PBEsol gives Zr6GaTe2 (space group P-62m) a formation energy of -0.7 eV per atom.
PBE gives SnGeSTe (space group Cm) a lattice parameter a of 7.569 Å, a unit cell dimension b of 4.174 Å, a c lattice constant of 7.187 Å, a density of 5.397 g/cm³, a nearest-neighbor distance averaged over all atoms of 2.676 Å and a β (conventional cell) of 107.9 deg.
PET-MAD-S 1.6 (machine-learned potential) predicts that Ta2NbGe6 (space group C222) has a polycrystalline transverse sound velocity of 3.355 km/s and a ΘD (elastic) of 436.5 K.
PBEsol gives OsFeNi2B4 (space group Pm) an average DOS within approximately ±0.4 eV of the Fermi level of 0.427 states/eV per atom.
PBEsol gives the (001) face of HfTiSi (space group Cmcm) (6.4 Å thick) a nearest-neighbor distance averaged over all atoms of 2.640 Å, a slab thickness d between the centres of the outermost atoms of 4.266 Å and a min. internuclear distance of 2.594 Å.
r2SCAN+rVV10 gives a neutral S vacancy (site 1 of 4) in TaWS4 (space group Cm) (36-atom cell, from the pure elements) (remark: doubtful: it includes the strain energy of another functional's geometry) an energy of formation of 3.6 eV.
PBEsol predicts that a Mo dopant on a Mn site in SmMn2Si2 (space group I4/mmm) (doped with 25% molybdenum, biaxially strained by -3% in the ordered crystal's own (001) plane) (remark: doubtful) has an average DOS within approximately ±0.4 eV of the Fermi level of 1.753 states/eV per atom and a DOS spin polarization near EF of 70.29 %.
revPBE predicts that an atomically thin sheet of ordered CrBr1.5Cl1.5 (remark: doubtful: it includes the strain energy of another functional's geometry) has an enthalpy of mixing from the two-dimensional end members CrBr3 and CrCl3 of the same structure type of 3.518 meV per atom.